DFT results

Within r²SCAN, Ba(N3)2 (P21/m) is found to have an electron effective mass for density of states calculations of 1.8 m₀, a conduction band effective density of states Nc at room temperature of 6e+19 per cm³, an energy separation to the next conduction band of 0.25 eV, a hole effective mass of 5.3 m₀, a m*_DOS,h of 6.0 m₀ and a Nv at room temperature of 3.7e+20 per cm³. HfO2 (C2/m) was studied in r²SCAN, where its electron effective mass for density of states calculations equals 1.3 m₀, its conduction band effective density of states Nc at room temperature equals 3.8e+19 per cm³, its energy separation to the next conduction band equals 0.91 eV, its hole effective mass equals 2.3 m₀, its m*_DOS,h equals 2.7 m₀ and its Nv at room temperature equals 1.1e+20 per cm³. tetragonal RbLi2PbF5 (P4/mmm) was studied in r²SCAN, where its electron effective mass for density of states calculations equals 3.6 m₀, its conduction band effective density of states Nc at room temperature equals 1.7e+20 per cm³, its energy separation to the next conduction band equals 1.94 eV, its hole effective mass equals 4.3 m₀, its m*_DOS,h equals 10 m₀ and its Nv at room temperature equals 8.2e+20 per cm³. Ba5Ta2O9(O2) (C2/c) was studied in r²SCAN, where its electron effective mass for density of states calculations equals 2.6 m₀, its conduction band effective density of states Nc at room temperature equals 1e+20 per cm³, its energy separation to the next conduction band equals 0.03 eV, its hole effective mass equals 4.4 m₀, its m*_DOS,h equals 5.3 m₀ and its Nv at room temperature equals 3e+20 per cm³. orthorhombic K2Co2F7 (Ama2) was studied in r²SCAN+U, where its electron effective mass for density of states calculations equals 19 m₀, its conduction band effective density of states Nc at room temperature equals 2e+21 per cm³, its energy offset of the next same-spin conduction band equals 0.00 eV, its hole effective mass equals 29 m₀, its m*_DOS,h equals 16 m₀ and its Nv at room temperature equals 1.6e+21 per cm³. triclinic Li4Cr3Sn2V3O16 (P1) was studied in r²SCAN+U, where its electron effective mass for density of states calculations equals 18 m₀, its conduction band effective density of states Nc at room temperature equals 2e+21 per cm³, its energy offset of the next same-spin conduction band equals 0.02 eV, its hole effective mass equals 18 m₀, its m*_DOS,h equals 14 m₀ and its Nv at room temperature equals 1.3e+21 per cm³. trigonal Ra3ZnGe2O8 (P-3m1) was studied in r²SCAN, where its electron effective mass for density of states calculations equals 0.32 m₀, its conduction band effective density of states Nc at room temperature equals 4.6e+18 per cm³, its energy separation to the next conduction band equals 2.25 eV, its hole effective mass equals 4.1 m₀, its m*_DOS,h equals 9.3 m₀ and its Nv at room temperature equals 7.1e+20 per cm³. orthorhombic BaSrH2Se (Cmcm) was studied in r²SCAN, where its electron effective mass for density of states calculations equals 0.53 m₀, its conduction band effective density of states Nc at room temperature equals 9.8e+18 per cm³, its energy separation to the next conduction band equals 0.63 eV, its hole effective mass equals 0.73 m₀, its m*_DOS,h equals 1.4 m₀ and its Nv at room temperature equals 4e+19 per cm³. monoclinic RbBaAsS4 (P21/m) was studied in r²SCAN+rVV10, where its electron effective mass for density of states calculations equals 1.1 m₀, its conduction band effective density of states Nc at room temperature equals 2.7e+19 per cm³, its energy separation to the next conduction band equals 0.34 eV, its hole effective mass equals 1.1 m₀, its m*_DOS,h equals 2.7 m₀ and its Nv at room temperature equals 1.1e+20 per cm³. Within r²SCAN+U, triclinic Ca2CrNb2O8 (P-1) is found to have an electron effective mass for density of states calculations of 8.0 m₀, a conduction band effective density of states Nc at room temperature of 5.6e+20 per cm³, an energy offset of the next same-spin conduction band of 0.09 eV, a m*_DOS,h of 27 m₀, a Nv at room temperature of 3.6e+21 per cm³ and an energy separation to the next valence band of the same spin of 0.48 eV. monoclinic LaO(OH) (P21/m) was studied in r²SCAN, where its electron effective mass for density of states calculations equals 0.58 m₀, its conduction band effective density of states Nc at room temperature equals 1.1e+19 per cm³, its energy separation to the next conduction band equals 0.50 eV, its hole effective mass equals 3.2 m₀, its m*_DOS,h equals 3.2 m₀ and its Nv at room temperature equals 1.5e+20 per cm³. tetragonal Rb2VF5 (P4/mmm) was studied in r²SCAN+U, where its electron effective mass for density of states calculations equals 28 m₀, its conduction band effective density of states Nc at room temperature equals 3.7e+21 per cm³, its energy offset of the next same-spin conduction band equals 1.23 eV and its energy separation to the next valence band of the same spin equals 0.00 eV.